| Formula | Symmetry | System | Method | Remark | Result |
|---|---|---|---|---|---|
| CrOF3 | P4_1, tetragonal | calculated at 300 K | r2SCAN+U | - | lattice contribution to the thermal conductivity parallel to a 1.4 W m-1 K-1; lattice contribution to the b-axis thermal conductivity 1.4 W m-1 K-1; LTC along the c-axis 1.4 W m-1 K-1 |
| SrGeTeO6 | P312, trigonal | calculated at 600 K | DFT (r2SCAN) | - | lattice contribution to the thermal conductivity parallel to a 6.0 W m-1 K-1; lattice contribution to the b-axis thermal conductivity 6.0 W m-1 K-1; LTC along the c-axis 2.8 W m-1 K-1 |
| PtCaO3 | Pnma, orthorhombic | calculated at 300 K | DFT (r2SCAN) | - | lattice contribution to the thermal conductivity parallel to a 5.8 W m-1 K-1; lattice contribution to the b-axis thermal conductivity 4.7 W m-1 K-1; LTC along the c-axis 4.4 W m-1 K-1 |
| Pd2V | Immm, orthorhombic | calculated at 600 K | DFT (r2SCAN) | metallic, and in good metals electrons carry most of the heat; by r2SCAN, their part is 45 W/(m K) at 300 K; the lattice part leaves out scattering by electrons, so may be too high | κL 4.7 W m-1 K-1; kL (no isotope scattering) 4.8 W m-1 K-1; lattice thermal conductivity at a grain size of 100 nm 4.0 W m-1 K-1; phononic thermal diffusivity 1.7 mm²/s; volumetric heat capacity at constant volume 2.83 MJ/(m³ K); heat-capacity-weighted relative anharmonic linewidth (% of phonon frequency) 2.1 |
| orthorhombic IrSrO3 | - | calculated at 300 K | DFT (r2SCAN) | - | κL 3.8 W m-1 K-1; kL (no isotope scattering) 3.8 W m-1 K-1; lattice thermal conductivity at a grain size of 100 nm 3.0 W m-1 K-1; phononic thermal diffusivity 1.4 mm²/s; volumetric heat capacity at constant volume 2.77 MJ/(m³ K); heat-capacity-weighted relative anharmonic linewidth (% of phonon frequency) 4.0 |
| SbSeI | Pnma, orthorhombic | calculated at 300 K | r2SCAN+rVV10 | - | lattice contribution to the thermal conductivity parallel to a 0.49 W m-1 K-1; lattice contribution to the b-axis thermal conductivity 2.8 W m-1 K-1; LTC along the c-axis 0.61 W m-1 K-1 |
| DySI | Pmmn, orthorhombic | calculated at 300 K | r2SCAN+rVV10 | - | κL 2.2 W m-1 K-1; kL (no isotope scattering) 2.3 W m-1 K-1; lattice thermal conductivity at a grain size of 100 nm 1.8 W m-1 K-1; phononic thermal diffusivity 1.9 mm²/s; volumetric heat capacity at constant volume 1.16 MJ/(m³ K); heat-capacity-weighted relative anharmonic linewidth (% of phonon frequency) 1.9 |
| In4Sc2O9 | P-3c1, trigonal | calculated at 600 K | DFT (r2SCAN) | - | κL 4.9 W m-1 K-1; kL (no isotope scattering) 4.9 W m-1 K-1; lattice thermal conductivity at a grain size of 100 nm 3.4 W m-1 K-1; phononic thermal diffusivity 1.6 mm²/s; volumetric heat capacity at constant volume 3.13 MJ/(m³ K); heat-capacity-weighted relative anharmonic linewidth (% of phonon frequency) 4.1 |
| CuBSeS | I2_12_12_1, orthorhombic | calculated at 600 K | DFT (r2SCAN) | - | lattice contribution to the thermal conductivity parallel to a 3.0 W m-1 K-1; lattice contribution to the b-axis thermal conductivity 3.0 W m-1 K-1; LTC along the c-axis 3.6 W m-1 K-1 |
| AlInS3 | Cmc2_1, orthorhombic | calculated at 300 K | r2SCAN+rVV10 | - | κL 3.4 W m-1 K-1; kL (no isotope scattering) 3.4 W m-1 K-1; lattice thermal conductivity at a grain size of 100 nm 2.4 W m-1 K-1; phononic thermal diffusivity 1.9 mm²/s; volumetric heat capacity at constant volume 1.76 MJ/(m³ K); heat-capacity-weighted relative anharmonic linewidth (% of phonon frequency) 3.1 |
| AgYBaTe3 | Cmcm, orthorhombic | calculated at 300 K | r2SCAN+rVV10 | - | κL 1.4 W m-1 K-1; kL (no isotope scattering) 1.4 W m-1 K-1; lattice thermal conductivity at a grain size of 100 nm 1.1 W m-1 K-1; phononic thermal diffusivity 1.1 mm²/s; volumetric heat capacity at constant volume 1.27 MJ/(m³ K); heat-capacity-weighted relative anharmonic linewidth (% of phonon frequency) 2.3 |
| GaMgON | Pca2_1, orthorhombic | calculated at 300 K | DFT (r2SCAN) | - | κL 54 W m-1 K-1; kL (no isotope scattering) 57 W m-1 K-1; lattice thermal conductivity at a grain size of 100 nm 23 W m-1 K-1; phononic thermal diffusivity 21 mm²/s; volumetric heat capacity at constant volume 2.55 MJ/(m³ K); heat-capacity-weighted relative anharmonic linewidth (% of phonon frequency) 0.43 |
| MnMgCa3O6 | R-3c, rhombohedral | calculated at 300 K | r2SCAN+U | - | κL 7.2 W m-1 K-1; kL (no isotope scattering) 7.3 W m-1 K-1; lattice thermal conductivity at a grain size of 100 nm 5.5 W m-1 K-1; phononic thermal diffusivity 2.6 mm²/s; volumetric heat capacity at constant volume 2.82 MJ/(m³ K); heat-capacity-weighted relative anharmonic linewidth (% of phonon frequency) 1.7 |
| TiSnO4 | Cm | at 600 K | DFT (r2SCAN) | - | κL 4.5 W m-1 K-1; kL (no isotope scattering) 4.6 W m-1 K-1; lattice thermal conductivity at a grain size of 100 nm 3.7 W m-1 K-1; phononic thermal diffusivity 1.4 mm²/s; volumetric heat capacity at constant volume 3.36 MJ/(m³ K); heat-capacity-weighted relative anharmonic linewidth (% of phonon frequency) 5.0 |
| VErO4 | I4_1/a, tetragonal | calculated at 300 K | DFT (r2SCAN) | - | lattice contribution to the thermal conductivity parallel to a 7.0 W m-1 K-1; lattice contribution to the b-axis thermal conductivity 7.0 W m-1 K-1; LTC along the c-axis 5.7 W m-1 K-1 |
| Cd2MgTe3 | Cc, monoclinic | calculated at 300 K | r2SCAN+rVV10 | - | κL 3.5 W m-1 K-1; kL (no isotope scattering) 3.5 W m-1 K-1; lattice thermal conductivity at a grain size of 100 nm 1.6 W m-1 K-1; phononic thermal diffusivity 3.0 mm²/s; volumetric heat capacity at constant volume 1.17 MJ/(m³ K); heat-capacity-weighted relative anharmonic linewidth (% of phonon frequency) 1.8 |
| InMnMgO4 | P4_122, tetragonal | calculated at 600 K | r2SCAN+U | - | lattice contribution to the thermal conductivity parallel to a 5.8 W m-1 K-1; lattice contribution to the b-axis thermal conductivity 5.8 W m-1 K-1; LTC along the c-axis 5.1 W m-1 K-1 |
| ZrNiBa2S5 | Cmc2_1, orthorhombic | calculated at 600 K | r2SCAN+rVV10 | - | lattice contribution to the thermal conductivity parallel to a 1.8 W m-1 K-1; lattice contribution to the b-axis thermal conductivity 0.57 W m-1 K-1; LTC along the c-axis 0.68 W m-1 K-1 |
| ilmenite-type ZnSiO3 | R-3, rhombohedral | calculated at 600 K | DFT (r2SCAN) | - | κL 6.2 W m-1 K-1; kL (no isotope scattering) 6.2 W m-1 K-1; lattice thermal conductivity at a grain size of 100 nm 5.1 W m-1 K-1; phononic thermal diffusivity 1.5 mm²/s; volumetric heat capacity at constant volume 4.10 MJ/(m³ K); heat-capacity-weighted relative anharmonic linewidth (% of phonon frequency) 3.2 |
| BaCa4Se5 | C2/m | at 600 K | r2SCAN+rVV10 | - | κL 2.1 W m-1 K-1; kL (no isotope scattering) 2.2 W m-1 K-1; lattice thermal conductivity at a grain size of 100 nm 1.6 W m-1 K-1; phononic thermal diffusivity 1.4 mm²/s; volumetric heat capacity at constant volume 1.47 MJ/(m³ K); heat-capacity-weighted relative anharmonic linewidth (% of phonon frequency) 3.1 |
| InSe | Pnnm, orthorhombic | calculated at 600 K | r2SCAN+rVV10 | - | lattice contribution to the thermal conductivity parallel to a 1.2 W m-1 K-1; lattice contribution to the b-axis thermal conductivity 2.1 W m-1 K-1; LTC along the c-axis 2.3 W m-1 K-1 |
| TaNdSr2O6 | P2_1/c, monoclinic | calculated at 300 K | DFT (r2SCAN) | - | κL 2.3 W m-1 K-1; kL (no isotope scattering) 2.3 W m-1 K-1; lattice thermal conductivity at a grain size of 100 nm 1.9 W m-1 K-1; phononic thermal diffusivity 0.99 mm²/s; volumetric heat capacity at constant volume 2.32 MJ/(m³ K); heat-capacity-weighted relative anharmonic linewidth (% of phonon frequency) 4.0 |
| WYN3 | Ama2, orthorhombic | calculated at 600 K | DFT (r2SCAN) | - | lattice contribution to the thermal conductivity parallel to a 5.1 W m-1 K-1; lattice contribution to the b-axis thermal conductivity 2.5 W m-1 K-1; LTC along the c-axis 1.9 W m-1 K-1 |
| AgCeGe | P6_3mc, hexagonal | calculated at 300 K | DFT (r2SCAN) | - | κL 2.9 W m-1 K-1; kL (no isotope scattering) 3.0 W m-1 K-1; lattice thermal conductivity at a grain size of 100 nm 1.9 W m-1 K-1; phononic thermal diffusivity 1.7 mm²/s; volumetric heat capacity at constant volume 1.74 MJ/(m³ K); heat-capacity-weighted relative anharmonic linewidth (% of phonon frequency) 1.7 |